Computed values

Task: estimate the Boltzmann equation in the hybrid HSE06 result for PdCrF<sub>6</sub> (P-1) (remark: without scattering by spins).
Answer: ratio of the best direction's lattice thermal conductivity to the worst's at 300 K by the Boltzmann equation in HSE06 1.67, lattice thermal conductivity in its worst direction at 300 K by the Boltzmann equation in HSE06 7.10 W/(m K) and mean lattice thermal conductivity in HSE06 at 300 K 9.4 W/(m K)